| formula | space group | theory | remark | Pugh ratio (K/G) | longitudinal wave velocity [km/s] | sound velocity v<sub>T</sub> (shear mode) [km/s] | mean sound speed [km/s] | T<sub>Debye</sub> [K] | minimum lattice thermal conductivity κ<sub>min</sub> [W/mK] |
|---|---|---|---|---|---|---|---|---|---|
| VCrMn<sub>2</sub>Se<sub>6</sub> | No. 146 | r²SCAN | metallic, and in good metals electrons carry most of the heat | 2.31 | 4.69 | 2.46 | 2.75 | 299 | 0.71 |
| Sr3Fe2ScO9 | P-3m1 | r2SCAN+U | metallic, and in good metals electrons carry most of the heat | 1.72 | 7.15 | 4.09 | 4.54 | 593 | 1.6 |
| BaAg2ZnF8 | P-1 | r²SCAN | - | 2.51 | 3.82 | 1.95 | 2.18 | 262 | 0.70 |
| AlMnTi<sub>2</sub> | No. 123 | r²SCAN | metallic, and in good metals electrons carry most of the heat | 1.85 | 7.19 | 4.03 | 4.48 | 548 | 1.4 |